{"compound": "SnSi7Ge2", "space_group": "Cm", "method": "DFT (PBEsol)", "cell volume per atom [Å³ per atom]": 22}
{"compound": "GeO₈Zr₃", "space_group": "No. 121", "system": "-1% biaxial strain in the (110) plane", "method": "rigid-ion Morse (force field)", "strain energy [meV per atom]": 2.401, "mean biaxial stress (tension positive) [GPa]": -3.580}
{"compound": "CdK₂S₃SiTe", "space_group": "No. 8", "method": "r2SCAN meta-GGA", "cell volume per atom [Å³ per atom]": 29}
{"compound": "CHfNTi", "space_group": "No. 99", "method": "SOGGA", "cell volume per atom [Å³ per atom]": 11}
{"compound": "antiperovskite BiMg₃N", "method": "DFT (PBEsol)", "bulk modulus K [GPa]": 78}
{"compound": "HfO₆VW", "space_group": "No. 3", "method": "PBEsol+DMFT", "largest screened d-shell local moment in the paramagnetic phase [Bohr magnetons]": 1.642, "largest equal-time local magnetic moment of any d shell [Bohr magnetons]": 2.024}
{"compound": "K2TlVSe4", "space_group": "I-42m", "system": "+2% uniaxial strain along [001]", "method": "r2SCAN meta-GGA", "calculated minimum direct band gap [eV]": 1.445}
{"compound": "BiNaSr", "space_group": "No. 216", "method": "DD-PBE0", "calculated minimum direct band gap [eV]": 1.475}